Sb_Sn (site 2 of 2) in Sn2Cu5Ag (Pmm2, No. 25) (25% Sb) was studied in r2SCAN meta-GGA, where its a-axis length equals 4.326 Å, its unit cell dimension b equals 5.778 Å, its cell parameter along the c axis equals 4.823 Å, its mean distance between the dopant and its 12 nearest neighbours equals 2.862 Å and its ΔV_atom/V_atom equals 0.862 %.

Within r2SCAN meta-GGA, Tl substituting for In in AuCuIn2Te4 (I-42m) (1 in 8) is found to have an a-axis length of 6.409 Å, a cell parameter along the c axis of 12.48 Å and a ΔV_atom/V_atom of 0.547 %.

Within HSE06 hybrid DFT, Al4GaP4As (I-4, No. 82) is found to have an a-axis length of 8.718 Å and a cell parameter along the c axis of 5.514 Å.

Within r2SCAN meta-GGA, Ca2MgAu3Al4 (C222) is found to have an a-axis length of 6.065 Å, a unit cell dimension b of 6.071 Å and a cell parameter along the c axis of 11.15 Å.

Within r2SCAN meta-GGA, Sc_Sr in cubic perovskite cesium strontium trifluoride (1 in 8) is found to have an a-axis length of 4.722 Å, a mean distance between the dopant and its 6 nearest neighbours of 2.179 Å and a ΔV_atom/V_atom of -2.588 %.

Within r2SCAN meta-GGA, Au_Ga in gallium mononitride (5.56% Au) is found to have an a-axis length of 3.206 Å, a cell parameter along the c axis of 5.211 Å, a mean distance between the dopant and its 4 nearest neighbours of 2.174 Å and a ΔV_atom/V_atom of 1.958 %.

Within r2SCAN+D3(BJ), Br_S (site 1 of 8) in SnZr2HfS8 (P3m1, No. 156) (1 in 24) is found to have an a-axis length of 3.671 Å, a cell parameter along the c axis of 23.67 Å, a mean distance between the dopant and its 3 nearest neighbours of 2.856 Å and a ΔV_atom/V_atom of 1.446 %.

Cu2TlCsCl4 (I222, No. 23) was studied in r2SCAN meta-GGA, where its a-axis length equals 7.514 Å, its unit cell dimension b equals 8.021 Å, its cell parameter along the c axis equals 8.137 Å, its density equals 4.104 g cm⁻³, its ⟨d_NN⟩ equals 2.411 Å and its minimum interatomic distance equals 2.117 Å.

Within r2SCAN meta-GGA, Na substituting for Zr (site 1 of 2) in Hf4Zr3Ti (Pmn21) (1 in 12) is found to have an a-axis length of 10.09 Å, a unit cell dimension b of 6.374 Å, a cell parameter along the c axis of 5.523 Å, a mean distance between the dopant and its 12 nearest neighbours of 3.179 Å and a ΔV_atom/V_atom of 0.090 %.

S substituting for O (site 2 of 3) in Ba2In2O5 (Ima2) (1 in 20) was studied in HSE06 hybrid DFT, where its a-axis length equals 16.33 Å, its unit cell dimension b equals 6.333 Å, its cell parameter along the c axis equals 6.110 Å, its mean distance between the dopant and its 2 nearest neighbours equals 2.428 Å and its ΔV_atom/V_atom equals 3.526 %.

Within r2SCAN meta-GGA, PdCoLaSb2 (Cmme, No. 67) is found to have an a-axis length of 6.438 Å, a unit cell dimension b of 6.453 Å and a cell parameter along the c axis of 10.13 Å.

SnHg2GeAs4 (I-4, No. 82) was studied in r2SCAN meta-GGA, where its a-axis length equals 6.062 Å, its cell parameter along the c axis equals 11.75 Å, its density equals 6.864 g cm⁻³, its ⟨d_NN⟩ equals 2.529 Å and its average nearest-neighbor distance around As (CN = 4) equals 2.601 Å.

Within HSE06 hybrid DFT, manganous fluoride (Pbcn, No. 60) is found to have an a-axis length of 4.947 Å, a unit cell dimension b of 5.869 Å and a cell parameter along the c axis of 5.390 Å.

Within r2SCAN meta-GGA, Nb_Ta in Ni9TaSb2 (P4/mmm, No. 123) (1 in 4) is found to have an a-axis length of 3.673 Å, a cell parameter along the c axis of 11.04 Å, a mean distance between the dopant and its 12 nearest neighbours of 2.565 Å and a ΔV_atom/V_atom of 0.030 %.

Rh substituting for In in corundum-type In2O3 (R-3c) (1 in 12) was studied in r2SCAN meta-GGA, where its a-axis length equals 5.484 Å, its cell parameter along the c axis equals 14.47 Å, its mean distance between the dopant and its 6 nearest neighbours equals 2.081 Å and its ΔV_atom/V_atom equals -1.476 %.

Within r2SCAN meta-GGA, Ru2Sc3Mg (P4/mmm, No. 123) is found to have an a-axis length of 3.247 Å, a cell parameter along the c axis of 10.77 Å, a density of 5.283 g cm⁻³, a ⟨d_NN⟩ of 2.818 Å and an average nearest-neighbor distance around Sc (CN = 4) of 2.747 Å.

Within r2SCAN meta-GGA, W_Nb in NbTaLi2O6 (P4mm, No. 99) (1 in 4) is found to have an a-axis length of 5.524 Å, a cell parameter along the c axis of 4.045 Å, a mean distance between the dopant and its 5 nearest neighbours of 1.899 Å and a ΔV_atom/V_atom of -0.717 %.

AgAu5Sb (P4/mmm, No. 123) was studied in r2SCAN meta-GGA, where its a-axis length equals 4.097 Å, its cell parameter along the c axis equals 8.216 Å, its density equals 14.62 g cm⁻³, its ⟨d_NN⟩ equals 2.877 Å and its average nearest-neighbor distance around Ag (CN = 12) equals 2.921 Å.

Within r2SCAN+D3(BJ), Br_Se (site 2 of 2) in PtSn4S8Se2 (Cm, No. 8) (1 in 4) is found to have an a-axis length of 21.84 Å, a unit cell dimension b of 3.694 Å, a cell parameter along the c axis of 8.995 Å, a mean distance between the dopant and its 3 nearest neighbours of 2.864 Å and a ΔV_atom/V_atom of 1.486 %.

Co5V3 (Cmmm, No. 65) was studied in DFT (PBEsol), where its a-axis length equals 6.832 Å, its unit cell dimension b equals 7.215 Å and its cell parameter along the c axis equals 3.537 Å.

Ta_Cu in rhombohedral perovskite CuLaO3 (1 in 8) was studied in r2SCAN meta-GGA, where its a-axis length equals 5.546 Å, its cell parameter along the c axis equals 13.32 Å, its mean distance between the dopant and its 6 nearest neighbours equals 1.962 Å and its ΔV_atom/V_atom equals 3.378 %.

Cd_Al (4-fold site) in theta-aluminum(III) oxide (C2/m, No. 12) (1 in 16) was studied in r2SCAN meta-GGA, where its a-axis length equals 11.89 Å, its unit cell dimension b equals 2.940 Å, its cell parameter along the c axis equals 5.707 Å, its mean distance between the dopant and its 4 nearest neighbours equals 2.056 Å and its ΔV_atom/V_atom equals 3.158 %.

Pd substituting for Fe in LiLa2FeO6 (R-3) (1 in 4) was studied in r2SCAN meta-GGA (remark: not the ground state), where its a-axis length equals 5.488 Å, its cell parameter along the c axis equals 13.13 Å, its mean distance between the dopant and its 6 nearest neighbours equals 1.958 Å and its ΔV_atom/V_atom equals 1.808 %.

Within r2SCAN meta-GGA, Ag2Cu2Al (P3m1) is found to have an a-axis length of 2.799 Å and a cell parameter along the c axis of 21.62 Å.

Within r2SCAN meta-GGA, ZnRh2Ir (I-4m2, No. 119) is found to have an a-axis length of 3.811 Å and a cell parameter along the c axis of 7.554 Å.

RuRh4 (I4/m) was studied in r2SCAN meta-GGA, where its a-axis length equals 6.004 Å, its cell parameter along the c axis equals 3.791 Å, its density equals 12.46 g cm⁻³, its ⟨d_NN⟩ equals 2.663 Å and its minimum interatomic distance equals 2.659 Å.

Pt4SSe5Te2 (P3m1) was studied in r2SCAN+rVV10, where its a-axis length equals 3.801 Å and its cell parameter along the c axis equals 20.52 Å.

Nb_Hf in Al5Cr2Hf (C2/m, No. 12) (1 in 4) was studied in r2SCAN meta-GGA, where its a-axis length equals 5.646 Å, its unit cell dimension b equals 5.649 Å, its cell parameter along the c axis equals 8.376 Å, its mean distance between the dopant and its 12 nearest neighbours equals 2.863 Å and its ΔV_atom/V_atom equals 4.283 %.

Cl substituting for Se in La2RhSe (R-3m) (1 in 7) was studied in r2SCAN meta-GGA, where its a-axis length equals 4.168 Å, its cell parameter along the c axis equals 22.17 Å, its mean distance between the dopant and its 6 nearest neighbours equals 3.213 Å and its ΔV_atom/V_atom equals 0.044 %.

Within DFT (PBEsol), Ni4PtFeMn4 (P4/m, No. 83) is found to have an a-axis length of 6.631 Å, a cell parameter along the c axis of 2.768 Å, a density of 9.622 g cm⁻³, a ⟨d_NN⟩ of 2.468 Å and a minimum interatomic distance of 2.440 Å.

Y2SiGe2 (C2/m, No. 12) was studied in r2SCAN meta-GGA, where its a-axis length equals 7.408 Å, its unit cell dimension b equals 8.450 Å, its cell parameter along the c axis equals 3.968 Å, its density equals 5.565 g cm⁻³, its ⟨d_NN⟩ equals 2.758 Å and its average nearest-neighbor distance around Ge (CN = 8) equals 2.877 Å.

Within r2SCAN meta-GGA, V3Mo4 (R-3) is found to have an a-axis length of 11.49 Å and a cell parameter along the c axis of 5.323 Å.